Calculated properties

r²SCAN gives the (10-10) PtTe surface (space group P6_3/mmc) (14.6 Å thin film) an electronic density of states near the Fermi level (within about 0.2 eV) of 0.526 states/eV per atom.
TASK predicts that a 2D sheet of cobalt monotelluride (space group P4/nmm) (1 monolayer) has a workfunction of 3.89 eV.
BLYP predicts that the (11-20) IrNaRb2Cl6 surface (space group P-3m1) (7.0 Å thin film) has an ionisation energy of 4.95 eV.
r²SCAN+rVV10 predicts that niobium at the calcium position in cubic antiperovskite Ca3GeO (1 in every 21 substituted) has a calculated E_LUMO − E_HOMO of 0.138 eV.
EV93 predicts that vanadium at the silicon position (site 2 of 3) in orthorhombic barium silicide (1 in every 16 substituted) has a net spin magnetic moment per cell of 3 Bohr magnetons and a largest on-site spin moment of 2.259 Bohr magnetons.
GGA-PBEsol gives Sc3IrO (space group R-3c) a C33 of 225.7 GPa, a C44 of 41.09 GPa, a Poisson's ratio (Hill) of 0.332, a longitudinal sound velocity v_l (polycrystalline) of 5.292 km s⁻¹, an aggregate shear-wave velocity V_S of 2.655 km s⁻¹ and a Debye temperature from elastic constants of 354.2 K.
GGA-PBEsol predicts that Pd substituting for Ir in PuIr3B2 (space group P6/mmm) (1 in 18) (remark: doubtful) has an electronic density of states near the Fermi level (within about 0.4 eV) of 1.126 states/eV per atom, a spin polarization ratio near the Fermi energy of 73.24 %, a net spin magnetic moment per cell of 30.12 Bohr magnetons and a largest on-site spin moment of 4.798 Bohr magnetons.
TASK gives the (010) Ca2PF surface (space group Pmmn) (4.2 Å thin film) an electron affinity χ of 0.44 eV.
HSE gives a thin film exposing the (110) face of Fe2Ge (approx. thickness 11 Å, Mn instead of the outermost Fe) a net magnetic moment μ of 2.12 μB per atom.
SevenNet-l3i5 (machine-learned potential) gives AuCu3Ag2I8 (space group C2) an E_f of -0.28 eV/atom.
r²SCAN gives a 2D sheet of InGeTe3 an ionisation energy of 5.56 eV.
GGA-PBEsol predicts that a neutral vacancy on the titanium sublattice in Nb3Ta2TiC3 (space group R3) (36-atom supercell) has an electronic density of states near the Fermi level (within about 0.4 eV) of 0.594 states/eV per atom.
GGA-PBEsol gives the (110) surface of TaV2Fe3 (space group P4/mmm) (9.9 Å film) a surface energy per unit area of 2.93 J/m2.
HSE predicts that the (110) MnTi2Zr surface (space group P4/mmm) (6.4 Å thin film) has a workfunction of 4.12 eV.
HSE predicts that a thin film exposing the (0001) face of NiCo2Ta (approximately 12 Å thick, indexed in the ordered unit cell, with Ir on the outermost Co sites) has an electronic density of states near the Fermi level (within about 0.2 eV) of 0.299 states/eV per atom, a spin polarization ratio near the Fermi energy of 0.24 % and a largest on-site spin moment of 1.337 Bohr magnetons.
r²SCAN-L gives Hf substituting for Zr (site 2 of 2) in Sr2Zr3O8 (space group C2/m) (1 in 6) (remark: doubtful: it includes the strain energy of another functional's geometry) a substitutional energy of -0.40 eV.
PET-MAD-S 1.6 (machine-learned potential) predicts that phosphorus at the arsenic position in Sn2AsTe (space group R3m) (1 in every 7 substituted) has a substitutional energy of 0.16 eV.
r²SCAN+D3(BJ)-ATM gives strontium at the yttrium position in M'-yttrium orthotantalate (1 in every 4 substituted) a substitutional energy of 4.89 eV.
LDA gives the (10-11) surface of YSi2 (space group P6/mmm) (15.7 Å film) an electronic density of states near the Fermi level (within about 0.2 eV) of 0.525 states/eV per atom.
SevenNet-l3i5 (machine-learned potential) gives Cu substituting for Ni (next to 3 Fe and 9 Ni) in FeCo3Ni8 (space group P-31m) (1 in 24) a substitutional energy of 0.22 eV.
LDA gives Ti3ZrN2 (space group Amm2) an electronic density of states near the Fermi level (within about 0.2 eV) of 0.516 states/eV per atom.
TM gives La substituting for Ta (site 1 of 2) in 1T'-TaTe2 (space group C2/m) (1 in 9) (remark: doubtful: it includes the strain energy of another functional's geometry) a substitutional energy of -0.16 eV.
GGA-PBEsol gives a neutral vacancy on the oxygen sublattice (site 2 of 4) in sodium lanthanum titanate (space group Pmn2_1) (40-atom simulation cell, with respect to the elemental phases) an energy of formation of 5.26 eV.
vdW-DF2 gives Cd substituting for Al in LuAlB2O6 (space group R-3) (1 in 4) a calculated largest spacing between adjacent energy levels near the Fermi level of 5.166 eV and a calculated E_LUMO − E_HOMO of 0.000 eV.
LAK predicts that a neutral fluorine interstitial defect in Hg2Cd4S5Te (space group C222) (24-atom supercell) has a calculated largest spacing between adjacent energy levels near the Fermi level of 1.212 eV and a calculated E_LUMO − E_HOMO of 0.000 eV.
GGA-PBEsol gives V2W6CN7 (space group P3m1) a bulk modulus B of 391 GPa.
HSE predicts that the (001) surface of Sc2ZrN3 (space group Immm) (9.5 Å film) has a calculated band gap E_g of 0.00 eV.
r²SCAN predicts that the (10-11) surface of Mg4Au2In (space group R-3m) (11.9 Å film) has an electronic density of states near the Fermi level (within about 0.2 eV) of 0.418 states/eV per atom.
r²SCAN gives a neutral Rh vacancy in Sc3Rh2Al (space group P4/mmm) (24-atom cell, from the pure elements) an energy of formation of 2.65 eV.
SevenNet-0 (machine-learned potential) predicts that Fe3Al2Ge (space group P63/mmc) has a C44 of 46.23 GPa, a Poisson's ratio (Hill) of 0.357, a longitudinal sound velocity v_l (polycrystalline) of 6.301 km s⁻¹, an aggregate shear-wave velocity V_S of 2.973 km s⁻¹ and a Debye temperature from elastic constants of 423.9 K.
PBE0-1/3 gives stannite-type copper cadmium tin sulphide a calculated E_LUMO − E_HOMO of 2.574 eV.
r²SCAN predicts that antimony at the magnesium position in MgB2GeO6 (space group R-3) (14.3% Sb doping) has a calculated largest spacing between adjacent energy levels near the Fermi level of 3.720 eV and a calculated E_LUMO − E_HOMO of 0.000 eV.